First-principles data

r2SCAN+D3(BJ) predicts that a 2D sheet of Po2Bi2S (parallel-stacked bilayer, Po on top of Po) has a calculated smallest direct gap of 0.954 eV.
TASK predicts that a sheet of VSe2H (two layers, turned 180°, Se over H) has a calculated smallest direct gap of 2.118 eV.
HLE17 predicts that a 2D sheet of GeP (double layer, interlayer rotation 180°, P at the Ge top site) has a calculated smallest direct gap of 1.825 eV.
sX-LDA predicts that a 2D sheet of SnAt2 (double layer, interlayer rotation 180°, At at the Sn top site) has a calculated smallest direct gap of 1.979 eV.
DFT-LDA gives a 2D sheet of SiP (double layer, 180° relative rotation, P facing a hollow of the other layer) a calculated smallest direct gap of 1.749 eV.
HSE06+D3 predicts that a 2D sheet of CaMgSbI (double layer, interlayer rotation 180°, I–I eclipsed across the interface) has a calculated smallest direct gap of 2.740 eV and a binding energy of the two layers of 0.086 J/m².
r2SCAN+D4 gives a 2D sheet of LuOBr a calculated smallest direct gap of 4.559 eV.
vdW-DF-cx predicts that a 2D sheet of ZrSeHI (double layer, interlayer rotation 180°, Se at the H top site) has a calculated smallest direct gap of 0.312 eV.